DFT results

formula & symmetry & system & theory & remark & result \\
\hline
reaction Ta(CH₃)₃Cl₂* + H* → Ta(CH₃)₂Cl₂* + CH₄* on Si-terminated TaSi₂(101̄2) & - & - & rev-vdW-DF2 & this method puts whole depositions too far uphill; the surface itself rearranges & reaction energy with each species adsorbed separately -0.67 eV \\
gallium zinc oxide (amorphous, 1 Ga per 2 Zn) & - & Ga atom (bonded to 5 O; 3.76 Å from the defect) at interstitial H (charge +1; as a hydroxyl; nearest metals Zn at 2.5 Å, Zn at 2.5 Å, Zn at 2.7 Å, Zn at 2.9 Å and Zn at 3.2 Å) & LAK on r2SCAN geometries & such values missed their lab check; a learned potential made the glass; includes a lasting rearrangement of the glass & C_Q (e²qQ/h) of ⁷¹Ga -10.9 MHz \\
reaction TiCp2* + H* → Ti(Cp)* + CpH* on Si-terminated C54-TiSi2(111) & - & - & rev-vdW-DF2 & this method missed its lab check; the saddle is only one stage's, and another may be higher; DFT didn't follow the whole path & Ea relative to separately adsorbed reactants 1.44 eV \\
the aqueous equilibrium [Ru(H2O)6]³⁺ + NO2⁻ ⇌ [Ru(NO2)(H2O)5]²⁺ + H2O & - & ligand, in any protonation state: nitrite & PBE0-D3(BJ)/SMD//B3LYP-D4 with 12 explicit outer waters & the same calculation in ωB97M-V/SMD missed its lab check; the method's mean absolute error on like measurements is 2.2 log units & log10 K_assoc at T = 25 °C 11.6 \\
CoSi₂ & Fm3̄m, No. 225 & 0.2 at.% excess Co & PBEsol + transition-state theory with r2SCAN vibrations & the same calculation in r2SCAN missed its lab check on diffusion in compounds; the vibrations may not be converged with the k-points; a lower path may exist & base-10 logarithm of the diffusion coefficient for net transport of the compound as whole formula units, non-tracer, in cm²/s, at 100 °C -54.0; base-10 logarithm of the diffusion coefficient for net transport of the compound as whole formula units, non-tracer, in cm²/s, at 300 °C -35.3; base-10 logarithm of the diffusion coefficient for net transport of the compound as whole formula units, non-tracer, in cm²/s, at 400 °C -30.2 \\
aqueous oxidation of the Si-H bond of Si(OSiH3)(SiH3)2-H (a cluster model of silicon's native oxide) by H2O2 & - & 3 further explicit waters, etchant at 1 mol/L, multistep oxidation & r2SCAN-D4/SMD//B3LYP-D4 & this method missed its lab check; the change with temperature is unreliable & decadic logarithm of the Eyring–Polanyi rate per bond in s⁻¹ at 80 °C with etchant at 1 mol dm⁻³ 0.0 \\
CrGa4 & Im-3m & r2SCAN structure & r2SCAN + SOC + Boltzmann transport with a constant mean free path & not checked against measurements & three-axis average of the transverse orbital MR at a field-mean free path product of 100 T nm 2.8 %; three-axis average of the transverse orbital MR at a field-mean free path product of 1000 T nm 130 %; longitudinal Lorentz-force magnetoresistance Δρ/ρ0 (three-axis mean, B × mean free path = 100 T nm) 0.86 %; longitudinal Lorentz-force magnetoresistance Δρ/ρ0 (three-axis mean, B × mean free path = 1000 T nm) 12 % \\
surface reaction CoH(PF₃)₂_ads → CoH(PF₃)_ads + PF₃_ads at the Co/Si-terminated (100) surface of CoSi & - & - & r2SCAN+rVV10//rev-vdW-DF2 & the same calculation in rev-vdW-DF2 missed its lab check; the slab's lower magnetic state isn't used & Ea from the adsorbed reactant 0.95 eV \\
CH₂CHCH₂-precovered Mo(110) (2.7 CH₂CHCH₂ per nm²) with adsorbed CH₂CH₂I & - & 1.12 nm² cell & optB88-vdW//rev-vdW-DF2 & the same calculation in rev-vdW-DF2 missed its lab check on clean surfaces & formation energy referenced to gas-phase CH₄, HI and H₂ 0.82 eV \\
HfSi & Pnma, No. 62 & chemical (antisite) disorder, long-range order parameter 0.75, where 1 is ordered and 0 random & PBEsol & the lattice partly rebuilt itself on relaxing; a cell changed shape, which a film might not allow & density ρ 9.89 g/cc; volumetric strain with respect to the ideal crystal with an equal number of sites (error bar of at least 0.5 percentage points) 4.0 % \\
shorted MIM capacitor with a wurtzite Al₀.₆₇Sc₀.₃₃N(0001) dielectric and Al(111) electrodes & - & 8 cation planes thick, ordered alloy with zigzag chains of the rarer cation, fcc Al strained to fit the film, abrupt single-domain model, with 1 N added for each outermost cation at its top interface, polarized toward the top interface, planes counted from the interface that the polarization points away from & r2SCAN+rVV10 & not checked against measurements; an electrode reconstructed & average Bader charge of the cations in cation plane 1 2.22 e; average Bader charge of the cations in cation plane 2 2.23 e; average Bader charge of the cations in cation plane 3 2.22 e; average Bader charge of the cations in cation plane 4 2.23 e; average Bader charge of the cations in cation plane 5 2.23 e; average Bader charge of the cations in cation plane 6 2.23 e \\
non-crystalline In–Ga–Zn oxide with [In]:[Ga]:[Zn] = 2:1:2 & - & Ga atom (bonded to 4 O at 1.81 to 1.89 Å), defect-free, quenched sample 1 & LAK on r2SCAN geometries & such values missed their lab check; a learned potential made the glass & C_Q (e²qQ/h) of ⁷¹Ga 12.4 MHz \\